| compound | space group | system | method | remark | result |
|---|---|---|---|---|---|
| (11-20) LiZrSe₂ surface | P-3m1 | film thickness 11.0 Å | r2SCAN | - | nearest-neighbor distance averaged over all atoms 2.620 Å; vertical distance between the film's topmost and bottommost nuclei 9.786 Å; minimum distance between any two atoms 2.557 Å |
| ordered Cs₀.₂Rb₀.₈I | Immm | substitutional Br impurity at the I site (Br(I)) (site 1 of 3), 1 in every 15 substituted | vdW-DF3-opt2 | - | theoretical largest spacing between adjacent energy levels near the Fermi level 3.571 eV; theoretical highest occupied to lowest unoccupied eigenvalue gap 3.571 eV |
| (11-20) CdHg₂Zn₂Se₅ surface | R3m | film thickness 6.3 Å | HISS | - | theoretical bandgap 2.35 eV |
| MgZrPtPd | F-43m | - | PET-OMAD-S (machine-learned potential) | without LO-TO splitting | highest Γ-point phonon frequency 268 cm^-1 |
| Mg₂Cd₃Se₂Te₃ | Cm | - | r2SCAN | doubtful | hole effective mass (harmonic mean over directions) 0.538 mₑ |
| RhNi₂Te₆ | P-31m | - | optPBE-vdW | - | electronic DOS in a window of about ±0.2 eV centered on the Fermi energy 0.454 states/eV per atom |
| (10-11) Co₂Cu₂Al surface | R-3m | film thickness 4.4 Å | HSEsol | - | net magnetization 0.76 Bohr magnetons per atom |
| (100) Au₂Ag surface | Pnma | film thickness 5.8 Å | LDA | - | electronic DOS in a window of about ±0.2 eV centered on the Fermi energy 0.311 states/eV per atom |
| Zr₃Hf₃Ge₂P | P-62m | - | PBEsol | - | formation energy -0.93 eV per atom |
| Nb₂V₂B₃ | C2/m | - | HSE06 | - | theoretical bandgap 0.00 eV |
| Mg2Sn3GeO6 | Cm | - | HSE06 | doubtful: it includes the strain energy of another functional's geometry | formation energy referenced to the C2/m phases of MgSn₂O₃ and MgGe₂O₃ -2.360 meV/atom |
| ScHf₂Rh₄Zn | R-3m | - | PBEsol | - | volume 15.7 Å3/atom |